Calculated properties

| compound | symmetry | case | functional | total energy with respect to the Pm configuration with 60% unlike-atom pairs [meV atom⁻¹] |
|---|---|---|---|---|
| In2Ga3Al3N8 | Pm | Pm order with 67% unlike pairs | PET-OMat-S (machine-learned potential) | -0.692 |